Cu2CdGeTe4 (I-42m, #121), substitutional manganese impurity at the copper site (MnCu), 1 in 8 by DFT (PBEsol) (remark: doubtful: the moment doesn't fit the electron count, so bands are partly filled on this k-mesh) → net spin moment of the cell 4.37 μB, largest spin moment on one atom 3.955 μB
ordered In0.75Al0.25P (I-42m, #121), neutral vacancy on the indium sublattice (VIn) (site 2 of 2), 32-atom cell by DFT (PBEsol) (remark: doubtful) → net spin moment of the cell 0.183 μB, largest spin moment on one atom 0.020 μB
Fr2TlRhF6 (Fm-3m, #225), substitutional zinc impurity at the thallium site (ZnTl), 1 in 4 by hybrid DFT (HSE06) (remark: doubtful) → net spin moment of the cell 1 μB, theoretical widest gap near the Fermi level 0.816 eV
MnGa4Al (I4/mcm, #140), neutral oxygen at an interstitial site (O_i), 24-atom cell by DFT (r2SCAN) (remark: doubtful) → net spin moment of the cell 7.225 μB
LaOH (F-43m, #216), neutral lithium at an interstitial site (Li_i), 24-atom cell by DD-RSH-CAM (remark: doubtful) → net spin moment of the cell 1 μB
Cr4NiGaS8 (F-43m), neutral Ni-on-Cr antisite, 28-atom cell by hybrid DFT (HSE06) (remark: doubtful) → net spin moment of the cell 20 μB, largest spin moment on one atom 3.030 μB
PtS (P42/m), W substituting for Pt (site 3 of 3), 1 in 16 by SCAN+rVV10 → net spin moment of the cell 3.928 μB, largest spin moment on one atom 2.280 μB
Na3AlAs2 (Ibam, #72), substitutional tin impurity at the arsenic site (SnAs), 1 in 16 by DFT (PBEsol) → net spin moment of the cell 1 μB, largest spin moment on one atom 0.208 μB
silver tetracyanoborate (AgBC4N4) (P-43m, #215), substitutional chlorine impurity at the carbon site (ClC), 6.25% Cl by DFT (r2SCAN) → net spin moment of the cell 1 μB, largest spin moment on one atom 1.040 μB
SrAl2Se2Te2 (Cccm, #66), neutral vacancy on the strontium sublattice (VSr), 28-atom cell by DFT (r2SCAN) (remark: doubtful: the moment doesn't fit the electron count, so bands are partly filled on this k-mesh) → net spin moment of the cell 1.678 μB, largest spin moment on one atom 0.250 μB
Zn3Mo2O9 (P21/m, #11), substitutional bismuth impurity at the molybdenum site (BiMo) (site 2 of 2), 1 in 4 by DFT (r2SCAN) → net spin moment of the cell 1 μB, largest spin moment on one atom 0.222 μB
wolframite indium tantalate, substitutional niobium impurity at the indium site (NbIn), 1 in 4 by SCAN → net spin moment of the cell 2 μB, largest spin moment on one atom 1.573 μB